Formula & Space group & Functional & Remark & top zone-centre optical mode [1/cm] \\
\hline
Ag2InAlS2Se2 & P1, no. 1 & DFT (r2SCAN) & without LO-TO splitting & 422 \\